DFT (r2SCAN) gives Ga$_3$RuMg$_2$ (R$\bar{3}$m) (ε$_{biax}$ = -2% in the (0001) plane) an electronic DOS in a window of about ±0.2 eV centered on the Fermi energy of 0.348 states/eV per atom, an E$_{strained}$ − E$_{unstrained}$ of 8.079 meV/atom and a mean biaxial stress (tension positive) of -4.130 GPa.